Compound  Space group  Case  Method  one-dimensional root mean square displacement of calcium atoms at 298 K (PBEsol) [angstrom]
BaCa2Bi2  P-3m1  element: Ca  PBEsol, harmonic  0.127